Computed values

a-InGaZnO₄ (low density, 5.24 g/cc), O atom (bonded to 1 In, 2 Ga and 1 Zn; 3.64 Å from the defect) at an O vacancy (charge +2; the missing O was bonded to 2 In and 1 Zn; nearest metals In at 2.0 Å, In at 2.1 Å, Zn at 2.3 Å, Ga at 3.1 Å and Zn at 3.2 Å) by HSE06 on r2SCAN geometries (remark: such values missed their lab check; a learned potential made the glass; includes a lasting rearrangement of the glass) -> ¹⁷O quadrupole coupling C_Q (eQV_zz/h) 5.13 MHz